| Formula | Space group | Method | Formation energy [eV per atom] |
|---|---|---|---|
| Sn$_2$Ru$_3$Mn$_3$ | P4mm | PET-OMat-S (machine-learned potential) | 0.14 |